DFT results

Ba6N2BiAs [Fm-3m, cubic] | LDA (remark: doubtful: it includes the strain energy of another functional's geometry) | energy of mixing from Ba3NBi and Ba3NAs in the Pm-3m structure 5.627 meV/atom